{"compound": "BaIrAl3", "space_group": "Pm-3m", "method": "DFT-r2SCAN", "real dielectric function ε1(633 nm)": 13, "imaginary part of the relative permittivity at 633 nm": 12}
{"compound": "tetragonal SrZn₂Bi₂", "space_group": "I4/mmm, tetragonal", "method": "r²SCAN+rVV10", "real dielectric function ε1(633 nm)": 6.7, "imaginary part of the relative permittivity at 633 nm": 19}
{"compound": "orthorhombic BaAg", "space_group": "Cmcm, orthorhombic", "method": "DFT-r2SCAN", "real dielectric function ε1(633 nm)": -4.8, "imaginary part of the relative permittivity at 633 nm": 8.5}
{"compound": "cubic NiPdAuSn", "space_group": "F4̄3m, cubic", "method": "DFT-r2SCAN", "real dielectric function ε1(633 nm)": -1.0, "imaginary part of the relative permittivity at 633 nm": 13}
{"compound": "tetragonal HfRh₅In₄", "space_group": "P4/mmm, tetragonal", "method": "DFT-r2SCAN", "real dielectric function ε1(633 nm)": 2.3, "imaginary part of the relative permittivity at 633 nm": 16}
{"compound": "Sc3Pd7", "space_group": "C2/m", "method": "DFT-r2SCAN", "real dielectric function ε1(633 nm)": 11, "imaginary part of the relative permittivity at 633 nm": 22}
{"compound": "tetragonal Mg₂Ir₂Ga", "space_group": "P4/mbm, tetragonal", "method": "DFT-r2SCAN", "real dielectric function ε1(633 nm)": 14, "imaginary part of the relative permittivity at 633 nm": 18}
{"compound": "tetragonal Fe₂AlSi", "space_group": "P4/mmm, tetragonal", "method": "DFT-r2SCAN", "real dielectric function ε1(633 nm)": 8.5, "imaginary part of the relative permittivity at 633 nm": 16}
{"compound": "K2LiZnF6", "space_group": "Fm-3m", "method": "DFT-r2SCAN", "real dielectric function ε1(633 nm)": 1.2, "imaginary part of the relative permittivity at 633 nm": 0.09}
{"compound": "tetragonal Sr₂CaPd₃Bi₄", "space_group": "P4̄m2, tetragonal", "method": "r²SCAN+rVV10", "real dielectric function ε1(633 nm)": 2.9, "imaginary part of the relative permittivity at 633 nm": 9.2}
{"compound": "Ra2YCr3O8", "space_group": "P4/mmm", "method": "r²SCAN+U", "real dielectric function ε1(633 nm)": 5.6, "imaginary part of the relative permittivity at 633 nm": 0.93}
{"compound": "tetragonal YCoRuB₂", "space_group": "I4̄m2, tetragonal", "method": "DFT-r2SCAN", "real dielectric function ε1(633 nm)": 2.6, "imaginary part of the relative permittivity at 633 nm": 14}
{"compound": "orthorhombic Nb₃CP", "space_group": "Cmcm, orthorhombic", "method": "DFT-r2SCAN", "real dielectric function ε1(633 nm)": 1.5, "imaginary part of the relative permittivity at 633 nm": 20}
{"compound": "tetragonal Sc₆RuPd", "space_group": "I4/mmm, tetragonal", "method": "DFT-r2SCAN", "real dielectric function ε1(633 nm)": 0.37, "imaginary part of the relative permittivity at 633 nm": 12}
{"compound": "LaIrSn2", "space_group": "Cmcm", "method": "DFT-r2SCAN", "real dielectric function ε1(633 nm)": 3.6, "imaginary part of the relative permittivity at 633 nm": 19}
{"compound": "tetragonal Y₂MgZn₄Al₃", "space_group": "P4̄m2, tetragonal", "method": "DFT-r2SCAN", "real dielectric function ε1(633 nm)": -0.05, "imaginary part of the relative permittivity at 633 nm": 26}
{"compound": "monoclinic Mg₅Au₂", "space_group": "C2/c, monoclinic", "method": "DFT-r2SCAN", "real dielectric function ε1(633 nm)": -22, "imaginary part of the relative permittivity at 633 nm": 15}
{"compound": "orthorhombic Ba₄Cu₃Ag", "space_group": "Pmm2, orthorhombic", "method": "DFT-r2SCAN", "real dielectric function ε1(633 nm)": -7.2, "imaginary part of the relative permittivity at 633 nm": 9.8}
{"compound": "ScMgNiIr", "space_group": "F-43m", "method": "DFT-r2SCAN", "real dielectric function ε1(633 nm)": -8.3, "imaginary part of the relative permittivity at 633 nm": 11}
{"compound": "tetragonal Ba₃Ge₂Te₆", "space_group": "I4/mmm, tetragonal", "method": "r²SCAN+rVV10", "real dielectric function ε1(633 nm)": 4.0, "imaginary part of the relative permittivity at 633 nm": 2.9}
{"compound": "trigonal Y₂AgIn₃", "space_group": "P3m1, trigonal", "method": "DFT-r2SCAN", "real dielectric function ε1(633 nm)": 2.1, "imaginary part of the relative permittivity at 633 nm": 28}
{"compound": "VNi4Ga", "space_group": "C2/m", "method": "DFT-r2SCAN", "real dielectric function ε1(633 nm)": 5.3, "imaginary part of the relative permittivity at 633 nm": 41}
{"compound": "hexagonal Hf₂TiAl₃", "space_group": "P6₃/mmc, hexagonal", "method": "DFT-r2SCAN", "real dielectric function ε1(633 nm)": -0.03, "imaginary part of the relative permittivity at 633 nm": 20}
{"compound": "cubic HfMoCr₄", "space_group": "F4̄3m, cubic", "method": "DFT-r2SCAN", "real dielectric function ε1(633 nm)": 7.6, "imaginary part of the relative permittivity at 633 nm": 49}